| compound | system | theory | remark | result |
|---|---|---|---|---|
| otherwise H-covered Si(110) | reaction SiHCl3(g) → SiHCl2* + Cl* (dissociative adsorption) at two top atoms that surface each other across a trough (bare Si and bare Si), 1.25 nm² cell | transition-state theory on r²SCAN+rVV10 | this method missed its lab check on barriers | log10 of the rate constant of crossing the barrier in s⁻¹ (from the adsorbed state, 800 °C) 10.3 |
| α-cristobalite SiO2(101) with single silanols (one OH per surface Si) at 4.9 per nm² | reaction O-Mo(NtBu)2(NMe2)* → O-Mo(NtBu)(NMe2)(NH)* + Me2C=CH2 (alkene elimination; following O-H* + Mo(NtBu)2(NMe2)2 → O-Mo(NtBu)2(NMe2)* + HNMe2; the grafted Mo is bonded to one O of the surface), 1.63 nm² cell | transition-state theory on RPBE//r²SCAN+rVV10 | not checked against measurements; a lower path may exist | log10 of the rate constant of crossing the barrier in s⁻¹ (from an intermediate, 100 °C) -17.0; log10 of the rate constant of crossing the barrier in s⁻¹ (from an intermediate, 200 °C) -10.5; log10 of the rate constant of crossing the barrier in s⁻¹ (from an intermediate, 300 °C) -6.3; log10 of the rate constant of crossing the barrier in s⁻¹ (from an intermediate, 400 °C) -3.2 |